Computed values

Crystal & Case & Method & Remark & -1/-2 trap level above the valence band edge of 4H-SiC [eV] & Energy of the 4H-SiC CBM above the -1/-2 transition level [eV] & Thermodynamic charge-state transition energy (-1/-2) measured from the valence band top of amorphous SiO2 [eV] & Conduction band minimum of amorphous SiO2 minus the (-1/-2) charge transition level [eV] \\
\hline
C interstitial near the SiO2/4H-SiC(11-20) interface & within the a-SiO2 film, 4.7 Å away from interface no. 1, (2 O, 1 Si)-coordinated at net charge +2, (1 O, 2 Si)-coordinated at net charge -2 & HSE06 & one site in one model; one charge is only metastable; not converged with the cell's size; this method missed its lab check & 3.59 & -0.45 & 5.89 & 1.58 \\